DFT results

We ran HSE06 hybrid DFT on tetragonal Ag5 Mg1 Sr1 (I-4m2) and found that its atomic volume is 21.3 Å³/atom. We ran r2SCAN meta-GGA on rhombohedral Mg3 O4 Zn1 (R-3m) (-0.5% uniaxial strain parallel to [0001]) and found that its atomic volume is 9.3 Å³/atom. When cubic Al1 Cu1 Ni1 Ti1 (F-43m) ((001) biaxial strain, ε = +1%) is calculated with r2SCAN+rVV10, the atomic volume is 12.9 Å³/atom. We ran HSE06 hybrid DFT on hexagonal Cu2 Ga2 La1 Zr1 (P-6m2) and found that its atomic volume is 19.6 Å³/atom.